First-principles data

rev-vdW-DF2 run on α-cristobalite SiO2(101) surface with 4.9 single silanol groups per nm², band of the bend of CH bonded to two C and O (mixed with the umbrella of CH3 bonded to C; 6 modes per cell) at the reacting site after the step O-H* + Hf(OiPr)4 → O-Hf(OiPr)3* + iPrOH, in-plane cell area of 1.6 nm² (remark: such values missed their lab check in r2SCAN+rVV10; the product may have lower forms) finished: harmonic wavenumber (intensity-weighted mean) = 1319 cm-1
r²SCAN ΔSCF run on 2H-MoS2 (space group P63/mmc), Nb on Mo's site next to a vacancy of S, 2H polytype, at the measured lattice, charge -1, atom: Mo with 5 S at 2.37 to 2.40 Å, 2.4 Å from the defect (remark: such values missed their lab check, which had only other elements) finished: core-level Mo 3d binding-energy shift (relative to the perfect crystal) = -0.69 eV, initial-state part of the Mo 3d shift (relative to the perfect crystal) = -0.60 eV, final-state (screening) part of the Mo 3d shift (relative to the perfect crystal) = -0.09 eV
ωB97X-D3(BJ) run on saddle point for the gas-phase IrH(CO)4 + Cl → Ir(CO)4 + HCl abstraction reaction, on the doublet surface finished: magnitude of the imaginary frequency = 660 cm-1, Ir-Cl distance (additional bond between the two reactants) = 3.00 Å, Ir-Cl Mayer bond order (additional bond between the two reactants) = 0.25, total Hirshfeld charge on the first reactant's atoms = 0.30 e, net spin population on the first reactant's atoms = 0.56
PBEsol with spin-orbit coupling run on α-In2Se3-type In2Te3 monolayer, relaxed from a polar seed structure with metal-anion tetrahedra below and octahedra above (remark: not checked against measurements) finished: valence band maximum relative to the vacuum above (at Γ) = -5.340 eV, conduction band minimum relative to the vacuum above (at Γ) = -4.751 eV
HSE06 on r²SCAN geometries run on Lu-doped InGaZnO4 (R3m, 11.1% of Zn sites substituted, 1.4×10²¹ cm⁻³), layered Ga/Zn ordering, periodically repeated neutral impurities, r2SCAN lattice of the pure host crystal, spin-orbit coupling not included (remark: not checked against measurements) finished: dopant scattering potential for electrons (rms matrix element times cell volume, between states 0.73 Å⁻¹ apart and 1.51 eV from the band edge) = 2 eV Å³
r²SCAN+rVV10 run on Al_Sn in free-standing puckered monolayer SnSe (remark: a lower bound, as the guest's own compounds aren't counted; not checked against measurements) finished: formation energy when neutral (Sn-rich, with Al from fcc Al) = -0.09 eV, formation energy when neutral (Se-rich, with Al from fcc Al) = -0.74 eV
rev-vdW-DF2 run on AlH2* + NiCl2* → AlH2Cl* + NiCl* on Ni2Al3(10-11) (Al termination) (remark: this method missed its lab check) finished: activation barrier from the separately adsorbed reactants = 0.73 eV
r²SCAN+rVV10 run on HfO2(-111) (monoclinic, chlorinated surface, 9.2 Cl/nm²), ligand transfer Cl* + Si(CH3)3(NMe2) → NMe2* + SiCl(CH3)3, which hands NMe2 to a top Hf atom (originally bonded to 4 O and 3 Cl), surface area of 1.31 nm² per cell (remark: not checked against measurements; includes the strain of a crowded layer) finished: adsorption energy before reaction (negative if bound) = -0.49 eV, reaction energy (from the separated reactants to the separated products, in the surface's lowest form found) = 0.77 eV
DD-RSH-CAM run on Dy2O3 (space group Ia-3, #206), Re replacing Dy (ReDy), Wyckoff 8a site, 6-fold coordinated by O, mean neighbour distance 2.28 Å finished: highest stable charge = 4 e, lowest stable charge = -1 e
TASK run on interstitial B atom in the vicinity of the a-SiO2/a-InGaZnO4 interface, 0.6 Å from interface 2 in a-SiO2, bonded to 3 O for q = +3 and to 3 O for q = +1 (remark: one site in one model; shallow levels aren't counted; includes a wider rearrangement of the stack; the defect moves or rebonds away from this site) finished: stable charge across the gap of amorphous InGaZnO4 = 3 e
PBEsol on HSE06 geometries run on (001) silicon with ZrO2 over an interlayer of SiO2, Si dangling bond (backed by three Si) (charge -1; 0.4 Å into the Si from the Si/SiO2 interface at the channel's lower face; nearest its centre are Si at 0.0 Å, Si at 2.3 Å and Si at 2.4 Å) in a stack (remark: atoms' shifts narrowly missed their lab check; one small model of the interface) finished: initial-state Si 2p binding-energy shift caused by the defect (one atom 0.0 Å from the defect's centre) = -0.90 eV, initial-state Si 2p binding-energy shift caused by the defect (one atom 2.3 Å from the defect's centre) = -0.35 eV, initial-state Si 2p binding-energy shift caused by the defect (one atom 2.4 Å from the defect's centre, the lower in value of 2 sorts there) = -0.50 eV, initial-state Si 2p binding-energy shift caused by the defect (one atom 2.4 Å from the defect's centre, the higher in value of 2 sorts there) = -0.33 eV, initial-state O 1s binding-energy shift caused by the defect (one atom 3.4 Å from the defect's centre) = -0.23 eV, initial-state O 1s binding-energy shift caused by the defect (one atom 3.5 Å from the defect's centre, the lower in value of 2 sorts there) = -0.37 eV
r2SCAN run on Si₂Ge≡Si• centre near the HfO2/SiO2/Si0.75Ge0.25(001) interface, Si0.75Ge0.25 pseudomorphically strained to Si, 0.4 Å into the Si0.75Ge0.25 from interface 1, the upper (001) face of Si0.75Ge0.25 against SiO2, total charge 0, reaction: Si-H + HF → Si-F + H2 (remark: one path at one site in one model; not checked against measurements) finished: energy of the initial state relative to the neutral passivated site alone and HF in the gas = -1.00 eV, energy of the transition state relative to the neutral passivated site alone and HF in the gas = 1.22 eV, energy of the final state relative to the neutral passivated site alone and HF in the gas = -1.26 eV, reaction energy from separated reactants to separated products = -0.99 eV
HSE06 on r²SCAN geometries (VASP) run on BP (space group F-43m, #216), Y solute atom at an B lattice site, coherent TB on (111),, rotation twin boundary, defect charge 0, with respect to the same defect in the bulk (remark: not checked against measurements; a lower structure may be missing) finished: site energy (1.0 Å from the fault's middle towards the anion face, in hexagonal stacking) = 0.068 eV, site energy (1.6 Å from the fault's middle towards the cation face, in cubic stacking) = -0.321 eV
r²SCAN+rVV10//rev-vdW-DF2 run on Rh(cod)Cp adsorbed on Rh(211) precovered with 7.9 NH per nm², 1.78 nm² cell, cod: 1,5-cyclooctadiene (remark: the same calculation in rev-vdW-DF2 missed its lab check on clean surfaces; the slab's lower magnetic state isn't used) finished: formation energy (against Rh(cod)Cp(g)) = -1.28 eV
HSE06 ΔSCF run on nitrided SiO2/4H-SiC (polar faces), Si atom (bonded to 1 H at 1.74 Å and 4 C at 1.90 to 1.98 Å; bonded to the added H; 3.2 Å into the 4H-SiC from the interface at the Si face (0001) of 4H-SiC) at interstitial H (charge -1; 2.5 Å into the 4H-SiC from the interface at the Si face (0001) of 4H-SiC) in a stack (remark: atoms' shifts narrowly missed their lab check; one small model of the interface; the frozen core made Si's shifts 12% too large in test molecules) finished: core-level Si 2p binding-energy shift (relative to the same atom without the defect) = -0.58 eV
HSE06//r²SCAN+rVV10 run on initially bare tetragonal SrTiO3(001), SrO-ended, after adsorbing 0.8 HCl per nm², reaction HCl(g) → HCl(surface, split or whole), 1.21 nm² cell (remark: not checked against measurements) finished: mean reaction energy (from zero up to this coverage) = -2.58 eV